Calculations on the reaction Ru(cyclo[C(CHCH3)CHCHCHCH])(EtCp)* → Ru(EtCp)* + cyclo[C(CHCH3)CHCHCHCH]* on Ru/Si-terminated CsCl-type RuSi(110) with harmonic transition-state theory on optB88-vdW//rev-vdW-DF2 (remark: the same calculation in rev-vdW-DF2 missed its lab check on barriers) yield a log₁₀ of the forward rate constant kf (s⁻¹) at 200 °C of 11.3, a log₁₀ of the forward rate constant kf (s⁻¹) at 300 °C of 11.7, a log₁₀ of the forward rate constant kf (s⁻¹) at 400 °C of 11.9 and a 300 °C reverse rate constant per site at unit coverages, log10(k/s⁻¹) of 3.8.
Calculations on Ir(CH3C(O)CHC(CH2)O)(acac)2 adsorbed on Al/Ir-terminated IrAl(110) (acac: acetylacetonate) with optB88-vdW//rev-vdW-DF2 (remark: the same calculation in rev-vdW-DF2 missed its lab check) yield a formation energy (reference phases: Ir(s), CH₄(g), H₂O(g), H₂(g)) of 14.39 eV.
Calculations on W in an interstitial position (Wᵢ) in GaN (charge +3, spin 1/2, about Cs symmetry, nucleus: Ga with 4 N at 1.86 to 2.12 Å and 1 Ga at 2.48 Å, 3.29 Å from the atom with the most spin, mean of 2 alike) with PBEsol on HSE06 geometries yield a ⁶⁹Ga quadrupole coupling constant of -38.9 MHz and a ∫(ρ↑ − ρ↓) dV over the atom's Voronoi cell of 0.010 electrons.
Calculations on the dissociation of adsorbed CH₃CH₂CH₂CH into adsorbed CH₃CH₂CH₂C and H on Ir(111) with harmonic transition-state theory on rev-vdW-DF2 (remark: this method missed its lab check on barriers; the saddle is mainly another motion than the bond's breaking) yield a log₁₀ of the forward rate constant kf (s⁻¹) at 200 °C of 11.3, a log₁₀ of the forward rate constant kf (s⁻¹) at 300 °C of 11.5, a log₁₀ of the forward rate constant kf (s⁻¹) at 400 °C of 11.6 and a 300 °C reverse rate constant per site at unit coverages, log10(k/s⁻¹) of 2.9.